Calculated properties

With r2SCAN+D3(BJ), we obtain for monoclinic O8 Rh1 S1 Se1 [Cm] (at 4 gigapascals) a largest on-site spin moment of 0.569 Bohr magnetons.
With r2SCAN+rVV10, we obtain for triclinic C$_{10}$H$_{8}$Br$_{2}$F$_{2}$Sb$_{2}$Ni [P-1] (in the unit cell of C$_{10}$H$_{8}$Br$_{2}$F$_{2}$Sb$_{2}$Pt) a largest on-site spin moment of 1.169 Bohr magnetons.